First-principles data

1. Sn$_4$P$_5$ (C2/m): DFT (PBEsol) average distance from the P site to the atoms in its nearest-neighbour shell 2.714 Å